Q: What does r2SCAN give for Cl₂Na₂O₄ (#129)?
A: The E_form is -0.98 eV per atom.
In experiments on NaClO2 (C2/c), the formation enthalpy is -72.65 kcal/mol, or -0.7876 eV/atom (298 K).

Q: What does r2SCAN give for HTa (#129)?
A: The E_form is -0.19 eV per atom.

Q: What does r²SCAN+rVV10 give for Au₂BiCs (#129)?
A: The E_form is -0.20 eV per atom.

Task: estimate the r2SCAN result for RbScS2 (R-3m).
Answer: E_form -1.99 eV per atom

Q: What does HSE06 give for As₂MoSi₂ (#160) (treated as non-magnetic)?
A: The E_form is -0.07 eV per atom.

Task: estimate the r2SCAN result for Li5S2Br (P3m1).
Answer: E_form -1.53 eV per atom

Q: What does r2SCAN give for Hf4CN3 (R-3m)?
A: The E_form is -1.72 eV per atom.

Task: estimate the r2SCAN result for Mg2PdH6 (Fm-3m).
Answer: E_form -0.03 eV per atom

Q: What does PBEsol give for CaZr2N3 (Immm)?
A: The E_form is -1.74 eV per atom.

Task: estimate the r2SCAN result for LiMg₂Sn₂ (#139).
Answer: E_form -0.15 eV per atom

Q: What does r2SCAN give for CsLuMo₂O₈ (#164)?
A: The E_form is -2.62 eV per atom.

Task: estimate the r2SCAN result for C₄MnSc₃ (#71).
Answer: E_form -0.55 eV per atom

Q: What does r2SCAN give for BeIrPtTc (#99)?
A: The E_form is -0.46 eV per atom.

Q: What does r2SCAN give for CN₃TaZr₃ (#123)?
A: The E_form is -1.53 eV per atom.

Q: What does r2SCAN give for NbOCl₃·H₂O (#1)?
A: The E_form is -1.61 eV per atom.

Q: What does r2SCAN give for LiPdSr (#129)?
A: The E_form is -0.42 eV per atom.

Q: What does r²SCAN+rVV10 give for PdS₄SiTl₂ (#140)?
A: The E_form is -0.62 eV per atom.

Task: estimate the r²SCAN+rVV10 result for O₂Zr (#11).
Answer: E_form -3.78 eV per atom
In the lab, O2Zr (phase not stated) shows a formation enthalpy of -1086 kJ/mol (298 K).

Task: estimate the r2SCAN result for AlAuTa₆ (#200).
Answer: E_form -0.12 eV per atom

Task: estimate the r2SCAN result for C₄CaCdN₄Se₄ (#82).
Answer: E_form -0.11 eV per atom

Q: What does r²SCAN+U give for LiNbO3-type NiO₃Pb?
A: The E_form is -1.15 eV per atom.

Q: What does PBEsol give for BeGeTh (#109)?
A: The E_form is -0.64 eV per atom.

Task: estimate the PBEsol result for SrPd2Si2 (P4/nmm).
Answer: E_form -0.78 eV per atom

Q: What does r2SCAN give for AlIr₂Li₅Si₂ (#160)?
A: The E_form is -0.53 eV per atom.